Simulation summary

| compound | case | theory | remark | result |
|---|---|---|---|---|
| Sc in place of Al at the 180° domain wall on (21-30) in wurtzite AlN | an IDB* with a kink every 2½ cells, whose step moves those kinks, charge 0, one defect per 123 Å² of wall | PBEsol on r2SCAN+rVV10 geometries | not checked against measurements | easier-direction activation barrier for a domain-wall step across the defect 1.187 eV; activation energy of the single wall step that crosses the defect, taken in the harder direction 1.195 eV; overall energy barrier for the domain wall to pass the defect, easier direction 1.487 eV; overall DW propagation barrier across the defect site (harder direction) 1.555 eV; pristine-wall migration barrier for the same area of wall 1.397 eV |
| barium substituting for lead at the 180-degree domain wall on (100) in tetragonal PbTiO$_{3}$ | film lattice parameters a and b pinned to SrTiO$_{3}$, defect charge 0, on site (0, 0, 0) of the non-polar prototype cell, one defect in every 65 Å² of wall plane, wall held planar throughout its motion | r2SCAN+rVV10 | not checked against measurements | easier-direction activation barrier for a domain-wall step across the defect 0.240 eV; activation energy of the single wall step that crosses the defect, taken in the harder direction 0.380 eV; overall energy barrier for the domain wall to pass the defect, easier direction 0.490 eV; overall DW propagation barrier across the defect site (harder direction) 0.490 eV; pristine-wall migration barrier for the same area of wall 0.317 eV |
| (Y_Hf, V_O) defect pair at the 180° domain wall parallel to (010) in the polar orthorhombic Pca2₁ phase of Hf$_{0.5}$Zr$_{0.5}$O$_{2}$ | Pbca-type DW (tetragonal-mode reversal, no polar-layer shift), alternating (001) cation planes, charge state +1, complex at (0, 0, 0) and (0.25, -0.25, -0.25) of the nonpolar parent, 3-coordinate O site, 53 Å² of DW per complex, DW migration with O crossing the cation plane | LDA on r2SCAN+rVV10 geometries | not checked against measurements; the defect partly reverses its neighbours; the defect changes its form as the wall passes; a layer can be half reversed, so the wall's places are only nominal; the defect's form is only metastable; a lower path may be missing; a well on the path isn't counted; an upper bound; uncorrected for its images' field, which can attract the wall | easier-direction activation barrier for a domain-wall step across the defect 1.248 eV; activation energy of the single wall step that crosses the defect, taken in the harder direction 1.270 eV; overall energy barrier for the domain wall to pass the defect, easier direction 1.310 eV; overall DW propagation barrier across the defect site (harder direction) 1.471 eV |
| Ta in place of Al at the 180° domain wall on (10-10) in wurtzite AlN | the zigzag inversion boundary IDB*, charge +2, one defect per 185 Å² of wall, wall moving held flat | r2SCAN+rVV10 | not checked against measurements; uncorrected for its images' field, which can attract the wall | easier-direction activation barrier for a domain-wall step across the defect 5.167 eV; activation energy of the single wall step that crosses the defect, taken in the harder direction 5.339 eV; overall energy barrier for the domain wall to pass the defect, easier direction 6.141 eV; overall DW propagation barrier across the defect site (harder direction) 6.141 eV |
| (Y_Hf, V_O) defect pair at the 180° domain wall parallel to (110) in the polar orthorhombic Pca2₁ phase of HfO$_{2}$ | with the tetragonal pattern reversed and the polar layers in register, charge +1, defect at (0, 0, 0) and (0.25, -0.25, 0.25) of the non-polar parent's cell, 3-fold O site, one defect per 73 Å² of wall, wall moving with oxygen crossing the cation plane | r2SCAN+rVV10 | not checked against measurements; depends on the cell's width; an upper bound; uncorrected for its images' field, which can attract the wall | easier-direction activation barrier for a domain-wall step across the defect 0.179 eV; activation energy of the single wall step that crosses the defect, taken in the harder direction 1.160 eV; overall energy barrier for the domain wall to pass the defect, easier direction 1.339 eV; overall DW propagation barrier across the defect site (harder direction) 1.340 eV |
| H dopant on the O site at the 180° (010) domain wall in orthorhombic Pca2_1 Hf$_{0.5}$Zr$_{0.5}$O$_{2}$ | DW with no tetragonal-mode reversal or polar-layer shift, alternating (001) cation planes, charge state +1, 3-coordinate O site at (0.25, 0.75, 0.25) of the nonpolar parent, 53 Å² of DW per defect, DW migration with O kept inside its cation tetrahedron | HSE06 on r2SCAN+rVV10 geometries | not checked against measurements; uncorrected for its images' field, which can attract the wall | easier-direction activation barrier for a domain-wall step across the defect 0.055 eV; activation energy of the single wall step that crosses the defect, taken in the harder direction 0.070 eV; overall energy barrier for the domain wall to pass the defect, easier direction 0.191 eV; overall DW propagation barrier across the defect site (harder direction) 0.204 eV |
| V_O point defect at the 180° DW on (110) in o-Hf$_{0.5}$Zr$_{0.5}$O$_{2}$ (Pca2_1) | with the tetragonal pattern reversed and the polar layers in register, cations ordered in planes that alternate along c, charge +2, defect at (0.25, 0.75, 0.25) of the non-polar parent's cell, 3-fold O site, one defect per 74 Å² of wall, wall moving with oxygen crossing the cation plane | HSE06 on r2SCAN+rVV10 geometries | not checked against measurements; depends on the cell's width; a lower path may be missing; uncorrected for its images' field, which can attract the wall | easier-direction activation barrier for a domain-wall step across the defect 0.240 eV; activation energy of the single wall step that crosses the defect, taken in the harder direction 1.240 eV; overall energy barrier for the domain wall to pass the defect, easier direction 1.209 eV; overall DW propagation barrier across the defect site (harder direction) 1.240 eV |
| niobium substituting for titanium at the 180-degree domain wall on (100) in tetragonal PbTiO$_{3}$ | film lattice parameters a and b pinned to SrTiO$_{3}$, defect charge +1, on site (0.5, 0.5, 0.5) of the non-polar prototype cell, one defect in every 145 Å² of wall plane, wall held planar throughout its motion | r2SCAN on r2SCAN+rVV10 geometries | not checked against measurements; uncorrected for its images' field, which can attract the wall | easier-direction activation barrier for a domain-wall step across the defect 0.760 eV; activation energy of the single wall step that crosses the defect, taken in the harder direction 0.761 eV; overall energy barrier for the domain wall to pass the defect, easier direction 0.817 eV; overall DW propagation barrier across the defect site (harder direction) 0.817 eV |
| Te dopant on the Hf site at the 180° (010) domain wall in orthorhombic Pca2_1 Hf$_{0.5}$Zr$_{0.5}$O$_{2}$ | for a defect in the 0 charge state at (0, 0, 0) of the nonpolar parent cell, one per 53 Å² of wall, cation layers alternating along c, tetragonal distortion inverted, polar layers in registry, Pbca-like wall advancing as O moves through the cation plane | r2SCAN on r2SCAN+rVV10 geometries | not checked against measurements | easier-direction activation barrier for a domain-wall step across the defect 0.793 eV; activation energy of the single wall step that crosses the defect, taken in the harder direction 0.953 eV; overall energy barrier for the domain wall to pass the defect, easier direction 0.932 eV; overall DW propagation barrier across the defect site (harder direction) 0.966 eV; pristine-wall migration barrier for the same area of wall 0.774 eV |
| missing N atom at the 180° domain boundary on (10$\bar{1}$0) in wurtzite-phase AlN | zigzag IDB* held planar during migration, +4% biaxial strain normal to the polar axis, one defect in charge state +1 per 94 Å² of boundary | r2SCAN on r2SCAN+rVV10 geometries | not checked against measurements; uncorrected for its images' field, which can attract the wall | easier-direction activation barrier for a domain-wall step across the defect 1.779 eV; activation energy of the single wall step that crosses the defect, taken in the harder direction 1.953 eV; overall energy barrier for the domain wall to pass the defect, easier direction 2.196 eV; overall DW propagation barrier across the defect site (harder direction) 2.212 eV |
| tantalum substituting for titanium at the 180-degree domain wall on (100) in tetragonal BaTiO$_{3}$ | film lattice parameters a and b pinned to SrTiO$_{3}$, defect charge +1, on site (0.5, 0.5, 0.5) of the non-polar prototype cell, one defect in every 65 Å² of wall plane, wall held planar throughout its motion | r2SCAN+rVV10 | not checked against measurements; uncorrected for its images' field, which can attract the wall | easier-direction activation barrier for a domain-wall step across the defect 0.199 eV; activation energy of the single wall step that crosses the defect, taken in the harder direction 0.199 eV; overall energy barrier for the domain wall to pass the defect, easier direction 0.303 eV; overall DW propagation barrier across the defect site (harder direction) 0.303 eV |
| wurtzite AlN with Yb replacing Al at the 180° domain wall on (11$\bar{2}$0) | armchair inversion domain boundary, defect charge state 0, one defect per 107 Å² of wall area, wall kept planar as it moves | r2SCAN+rVV10 | not checked against measurements | easier-direction activation barrier for a domain-wall step across the defect 1.854 eV; activation energy of the single wall step that crosses the defect, taken in the harder direction 1.854 eV; overall energy barrier for the domain wall to pass the defect, easier direction 2.146 eV; overall DW propagation barrier across the defect site (harder direction) 2.146 eV; pristine-wall migration barrier for the same area of wall 2.042 eV |
| wurtzite GaN with In replacing Ga at the 180° domain wall on (21$\bar{3}$0) | IDB* wall with one kink per 2.5 unit cells, moving by kink propagation, q = 0, wall area per defect 87 Å² | LDA on r2SCAN+rVV10 geometries | not checked against measurements | easier-direction activation barrier for a domain-wall step across the defect 1.083 eV; activation energy of the single wall step that crosses the defect, taken in the harder direction 1.088 eV; overall energy barrier for the domain wall to pass the defect, easier direction 1.290 eV; overall DW propagation barrier across the defect site (harder direction) 1.299 eV; pristine-wall migration barrier for the same area of wall 1.146 eV |
| fluorine substituting for oxygen at the 180-degree domain wall on (100) in tetragonal PbTiO$_{3}$ | film lattice parameters a and b pinned to SrTiO$_{3}$, defect charge +1, on site (0.5, 0, 0.5) of the non-polar prototype cell, one defect in every 65 Å² of wall plane, wall held planar throughout its motion | r2SCAN on r2SCAN+rVV10 geometries | not checked against measurements; uncorrected for its images' field, which can attract the wall | easier-direction activation barrier for a domain-wall step across the defect 0.448 eV; activation energy of the single wall step that crosses the defect, taken in the harder direction 0.448 eV; overall energy barrier for the domain wall to pass the defect, easier direction 0.448 eV; overall DW propagation barrier across the defect site (harder direction) 0.448 eV |
| Sn substituting for Nb at a (11$\bar{2}$0)-oriented 180° domain wall in R3c LiNbO$_{3}$ | wall of Y type, charge -1, defect at (0, 0, 0) in the non-polar parent phase's rhombohedral cell, coverage of one defect per 82 Å² of wall | LDA on r2SCAN+rVV10 geometries | not checked against measurements; uncorrected for its images' field, which can attract the wall | easier-direction activation barrier for a domain-wall step across the defect 0.117 eV; activation energy of the single wall step that crosses the defect, taken in the harder direction 0.117 eV; overall energy barrier for the domain wall to pass the defect, easier direction 0.239 eV; overall DW propagation barrier across the defect site (harder direction) 0.242 eV |
| Al dopant on the Hf site at the 180° (110) domain wall in orthorhombic Pca2_1 Hf$_{0.5}$Zr$_{0.5}$O$_{2}$ | with the tetragonal pattern reversed and the polar layers in register, cations ordered in planes that alternate along c, charge -1, defect at (0.5, 0.5, 0) of the non-polar parent's cell, one defect per 74 Å² of wall, wall moving with oxygen crossing the cation plane | LDA on r2SCAN+rVV10 geometries | not checked against measurements; depends on the cell's width; uncorrected for its images' field, which can attract the wall | easier-direction activation barrier for a domain-wall step across the defect 0.307 eV; activation energy of the single wall step that crosses the defect, taken in the harder direction 0.531 eV; overall energy barrier for the domain wall to pass the defect, easier direction 0.459 eV; overall DW propagation barrier across the defect site (harder direction) 0.618 eV |
| a proton bound to O at the 180° domain wall on (110) in polar orthorhombic (Pca21) HfO2 | with the tetragonal pattern reversed and the polar layers in register, charge +1, defect at (0.25, 0.75, 0.25) of the non-polar parent's cell, 3-fold O site, one defect per 73 Å² of wall, wall moving with oxygen crossing the cation plane | r2SCAN+rVV10 | not checked against measurements; depends on the cell's width; a lower path may be missing; uncorrected for its images' field, which can attract the wall | easier-direction activation barrier for a domain-wall step across the defect 0.216 eV; activation energy of the single wall step that crosses the defect, taken in the harder direction 0.320 eV; overall energy barrier for the domain wall to pass the defect, easier direction 0.419 eV; overall DW propagation barrier across the defect site (harder direction) 0.419 eV |
| Ta in place of Hf paired with N in place of O at the 180° domain wall on (010) in polar orthorhombic (Pca21) HfO2 | tetragonal mode preserved across the wall, polar layers in registry, charge state 0, defect pair at (0, 0, 0) and (0.25, -0.25, 0.25) in the nonpolar parent cell, 3-fold coordinated O site, one pair per 53 Å² of wall, wall motion with O remaining inside its cation tetrahedron | PBEsol on r2SCAN+rVV10 geometries | not checked against measurements | easier-direction activation barrier for a domain-wall step across the defect 0.047 eV; activation energy of the single wall step that crosses the defect, taken in the harder direction 0.228 eV; overall energy barrier for the domain wall to pass the defect, easier direction 0.335 eV; overall DW propagation barrier across the defect site (harder direction) 0.793 eV; pristine-wall migration barrier for the same area of wall 0.234 eV |
| iron–oxygen vacancy pair (Fe on the Ti site) located at the 180° (100) domain boundary in tetragonal BaTiO$_{3}$ | a and b axes locked to SrTiO$_{3}$, migration of a wall held planar, one defect pair per 65 Å² of wall, overall charge +1, nonpolar parent-cell positions (0.5, 0.5, 0.5) and (0.5, 0.5, 0) | r2SCAN+rVV10 | not checked against measurements; the defect partly reverses its neighbours; uncorrected for its images' field, which can attract the wall | easier-direction activation barrier for a domain-wall step across the defect 0.139 eV; activation energy of the single wall step that crosses the defect, taken in the harder direction 0.140 eV; overall energy barrier for the domain wall to pass the defect, easier direction 0.319 eV; overall DW propagation barrier across the defect site (harder direction) 0.346 eV |
| substitutional V on the Nb site at the 180° (11$\bar{2}$0) domain wall of LiNbO$_{3}$ (R3c) | wall of Y type, charge 0, defect at (0, 0, 0) in the non-polar parent phase's rhombohedral cell, coverage of one defect per 82 Å² of wall | r2SCAN+rVV10 | not checked against measurements | easier-direction activation barrier for a domain-wall step across the defect 0.325 eV; activation energy of the single wall step that crosses the defect, taken in the harder direction 0.325 eV; overall energy barrier for the domain wall to pass the defect, easier direction 0.449 eV; overall DW propagation barrier across the defect site (harder direction) 0.449 eV; pristine-wall migration barrier for the same area of wall 0.212 eV |
| Ti in place of Hf at the 180° domain wall on (100) in polar orthorhombic (Pca21) HfO2 | with the tetragonal pattern reversed and the polar layers in register, charge 0, defect at (0, 0, 0) of the non-polar parent's cell, one defect per 51 Å² of wall, wall moving with oxygen crossing the cation plane | r2SCAN+rVV10 | not checked against measurements | easier-direction activation barrier for a domain-wall step across the defect 0.031 eV; activation energy of the single wall step that crosses the defect, taken in the harder direction 0.136 eV; overall energy barrier for the domain wall to pass the defect, easier direction 0.224 eV; overall DW propagation barrier across the defect site (harder direction) 0.251 eV; pristine-wall migration barrier for the same area of wall 0.097 eV |
| wurtzite AlN with Ga replacing Al at the 180° domain wall on (21$\bar{3}$0) | IDB* wall with one kink per 2.5 unit cells, moving by kink propagation, q = 0, wall area per defect 82 Å² | r2SCAN+rVV10 | not checked against measurements | easier-direction activation barrier for a domain-wall step across the defect 1.029 eV; activation energy of the single wall step that crosses the defect, taken in the harder direction 1.030 eV; overall energy barrier for the domain wall to pass the defect, easier direction 1.140 eV; overall DW propagation barrier across the defect site (harder direction) 1.140 eV; pristine-wall migration barrier for the same area of wall 1.025 eV |
| N dopant on the O site at the 180° (110) domain wall in orthorhombic Pca2_1 Hf$_{0.5}$Zr$_{0.5}$O$_{2}$ | with the tetragonal pattern reversed and the polar layers in register, cations ordered in planes that alternate along c, charge -1, defect at (0.25, 0.25, 0.25) of the non-polar parent's cell, 4-fold O site, one defect per 74 Å² of wall, wall moving with oxygen crossing the cation plane | r2SCAN on r2SCAN+rVV10 geometries | not checked against measurements; depends on the cell's width; uncorrected for its images' field, which can attract the wall | easier-direction activation barrier for a domain-wall step across the defect 0.130 eV; activation energy of the single wall step that crosses the defect, taken in the harder direction 0.335 eV; overall energy barrier for the domain wall to pass the defect, easier direction 0.420 eV; overall DW propagation barrier across the defect site (harder direction) 0.441 eV |
| Mg in place of Al at the 180° domain wall on (10-10) in wurtzite AlN | the zigzag inversion boundary IDB*, at +4% biaxial strain across the polar axis, charge -1, one defect per 94 Å² of wall, wall moving held flat | HSE06 on r2SCAN+rVV10 geometries | not checked against measurements; uncorrected for its images' field, which can attract the wall | easier-direction activation barrier for a domain-wall step across the defect 1.837 eV; activation energy of the single wall step that crosses the defect, taken in the harder direction 2.045 eV; overall energy barrier for the domain wall to pass the defect, easier direction 2.123 eV; overall DW propagation barrier across the defect site (harder direction) 2.131 eV |